DFT results

Task: estimate the PBEsol + Landauer transport result for F at the Σ11 (332)[1-10] symmetric tilt grain boundary in fcc Cu (substituting for Cu, 3.34 solute atoms per nm²) (remark: the same calculation in r2SCAN missed its lab check on pure metals' clean boundaries; the solute changed the boundary's structure; may not be converged).
Answer: solute contribution to the specific grain boundary resistance 0.309 fΩ m², ASR (area-specific resistance) 0.491 fΩ m², mean electron reflectance 35.5 % and area-normalized Landauer conductance 0.7240 ×10¹⁵ S/m²

Q: What does LAK + Landauer transport give for F at the Σ3 (112)[1-10] symmetric tilt grain boundary (coherent twin) in bcc W (substituting for W, 8.13 solute atoms per nm²) (remark: the same calculation in r2SCAN missed its lab check on pure metals' clean boundaries; the solute changed the boundary's structure; may not be converged)?
A: The solute contribution to the specific grain boundary resistance is 1.71 fΩ m², the ASR (area-specific resistance) is 2.82 fΩ m², the mean electron reflectance is 67.3 % and the area-normalized Landauer conductance is 0.2391 ×10¹⁵ S/m².

Task: estimate the LDA + Landauer transport result for Mn solute at the Σ9 (114)[1-10] STGB in fcc Ir (replacing Ir, 0.8 solute atoms per nm²) (remark: the same calculation in r2SCAN missed its lab check on pure metals' clean boundaries; a lower structure may exist; what a magnetic solute adds depends strongly on the functional; may not be converged).
Answer: solute contribution to the specific grain boundary resistance 0.027 fΩ m², ASR (area-specific resistance) 0.566 fΩ m², mean electron reflectance 53.9 % and area-normalized Landauer conductance 0.9529 ×10¹⁵ S/m²